Computed values

We ran r2SCAN on Rb2NaAuF6 [I4/m] and found that its valence-band separation E_v1 − E_v2 is 0.38 eV.

We ran r2SCAN on NiSnP [P21/c] and found that its ω_p is 2.08 eV, its √⟨v_F²⟩ is 4.31 ×10⁵ m/s, its resistivity–mean free path product (ρλ) is 53.5 ×10⁻¹⁶ Ω m², its plasma frequency along the direction where it is lowest is 1.63 eV, its maximum plasma energy ħω_p is 2.67 eV and its resistivity scaling figure of merit ρλ for the best axis is 34.6 ×10⁻¹⁶ Ω m².

We ran r2SCAN on tricalcium uranate (Ca3UO6) [#14] and found that its stiffness matrix element C46 is -2.0 GPa.

When Ti3Ni3Pt2 intermetallic [#47] is calculated with r2SCAN, the abs. cross section per particle volume (small sphere in water, 400–700 nm) is 10 μm²/μm³ and the abs. cross section per particle volume (small sphere in water, 700–1350 nm) is 3.6 μm²/μm³.